First-principles data

[HSE06 hybrid DFT] K2TcBr6 in Fm-3m: calculated E_g (direct) = 2.50 eV
[r²SCANh] cubic Hg1 O4 Sc2 in Fd-3m: calculated E_g (direct) = 2.73 eV, calculated energy gap including spin-orbit interaction = 2.66 eV, ρ_calc = 6.35 g/cm^3, signed distance to the hull of all other phases (positive above) = 41 meV/atom
[PBE0] monoclinic Ge1 Hf1 O5 Sr1 in C2/c: calculated E_g (direct) = 6.22 eV, calculated energy gap including spin-orbit interaction = 6.21 eV, ρ_calc = 6.18 g/cm^3, signed distance to the hull of all other phases (positive above) = -17 meV/atom
[HSE06 hybrid DFT] tetragonal Cs2 Sn1 Te4 Zn1 in I-42m: calculated E_g (direct) = 2.08 eV
[HSE06 hybrid DFT] hexagonal N2 Ra3 Sb2 Sr3 in P6_3/mmc: calculated E_g (direct) = 1.38 eV
[HSE06 hybrid DFT] orthorhombic Dy2 O4 Sr1 in Pnma (remark: 4f levels left out): calculated E_g (direct) = 5.22 eV
[HSE06 hybrid DFT] orthorhombic Cs2 Mn1 Te2 in Ibam: calculated E_g (direct) = 3.35 eV
[HSE06 hybrid DFT] hexagonal Ba3 Nb6 O26 Si4 in P-62m: calculated E_g (direct) = 3.87 eV
[HSE06 hybrid DFT] orthorhombic Cu1 In1 S1 Te1 in I2_12_12_1: calculated E_g (direct) = 0.81 eV
[HSE06 hybrid DFT] monoclinic Gd1 O4 Ta1 in P2/c: calculated E_g (direct) = 6.09 eV, ρ_calc = 8.79 g/cm^3, signed distance to the hull of all other phases (positive above) = -59 meV/atom
[r2SCAN meta-GGA] rhombohedral O3 Sb1 Sc1 in R3m: calculated E_g (direct) = 4.01 eV
[HSE06 hybrid DFT] InVO4 in Cmcm: calculated E_g (direct) = 4.83 eV, ρ_calc = 4.67 g/cm^3, signed distance to the hull of all other phases (positive above) = -27 meV/atom; vs experiment: InVO4 (phase not stated): density 4.61 g/cm³ (crystalline phase)
[r²SCAN+U+rVV10] Ca2PN3 in Cmce: calculated E_g (direct) = 3.12 eV
[r²SCAN+U] La2ZnNiO6 in R-3: calculated E_g (direct) = 1.64 eV
[r²SCANh] monoclinic F1 Nb2 O4 in P2_1/c: calculated E_g (direct) = 1.69 eV, ρ_calc = 4.45 g/cm^3
[HSE06 hybrid DFT] monoclinic Ge1 Na3 Te3 in P2_1/c: calculated E_g (direct) = 2.15 eV, calculated energy gap including spin-orbit interaction = 2.05 eV, ρ_calc = 3.85 g/cm^3, signed distance to the hull of all other phases (positive above) = 6 meV/atom; vs experiment: Ge1 Na3 Te3 (monoclinic): density 3.91 g/cm³ (X-ray density)